Computed values

## triclinic Ra2Po3 [No. 2]
r2SCAN+rVV10 results
shortest Po–Po distance: 3.24 angstrom
NN Ra–Po separation: 3.62 angstrom